At the r2SCAN+rVV10 level, GeAs2S5 in P-1, No. 2 shows a density of 3.09 g cm⁻³, a decomposition energy (negative if stable) of 45 meV per atom and a cohesive energy Ec of 3.41 eV per atom.
At the r²SCAN level, GaPa2As in Cmcm, No. 63 shows a K0 of 102 GPa.
At the r2SCAN+rVV10 level, CoTi2Te5 in P-3m1 shows an atomic volume of 25.5 Å3/atom.
According to r²SCAN, SrRu2Te5 in Cmcm has a density of 6.97 g cm⁻³, a decomposition energy (negative if stable) of 288 meV per atom, a cohesive energy Ec of 3.74 eV per atom and an electronic DOS g(EF) of 0.48 per eV per atom.
At the r²SCAN level, Ga2Ge in Pmna, No. 53 shows an atomic volume of 20.5 Å3/atom.
At the TASK level, VPO5 in C2/m shows a TASK-calculated energy separation between the lowest direct gap and the fundamental gap of 0.07 eV.
According to r²SCAN, Cu5Co3Ca in P2/m, No. 10 has a density of 7.32 g cm⁻³, a decomposition energy (negative if stable) of 57 meV per atom, a cohesive energy Ec of 3.99 eV per atom and an electronic DOS g(EF) of 0.57 per eV per atom.
According to r²SCAN, BeMnCaP2 in P2_1/m, No. 11 has a density of 3.10 g cm⁻³, a decomposition energy (negative if stable) of 31 meV per atom and a cohesive energy Ec of 4.07 eV per atom.
At the r²SCAN level, a (10-10) slab of barium fluorosilicate in R-3m, No. 166 shows a surface energy γ of 0.40 J m⁻².
According to r2SCAN+U+rVV10, WMn2O7 in P-1, No. 2 (remark: the magnetic order is undecided) has a net magnetization of 0.07 μ_B/atom.
At the r²SCAN level, HgZnTe2 in P-4m2 shows a modulus of rigidity (G) of 18 GPa and a Young's modulus of elasticity of 48 GPa.
According to r2SCAN+rVV10, Sn3Pb5TiRb2Cs10S4 in P2_1/m, No. 11 has a net magnetization of 0.00 μ_B/atom.